{"compound": "a Si dangling bond (backed by three Si) near the interface of HfSiO4 on Si(001)", "system": "0.5 Å into the Si from interface 2, the lower (001) face of Si against HfSiO4, total charge 0, reaction: Si• + HF → Si-F + H", "method": "HSE06 + transition-state theory with a kT/h prefactor", "remark": "one path at one site in one model; the released atom ends up bonded, not free; not checked against measurements", "log10 of the zero-point-corrected forward rate per second (at 125 °C)": -2.9, "log10 of the zero-point-corrected forward rate per second (at 400 °C)": 3.8, "log10 of the zero-point-corrected reverse rate per second (at 125 °C)": -6.7, "log10 of the zero-point-corrected reverse rate per second (at 400 °C)": 1.5}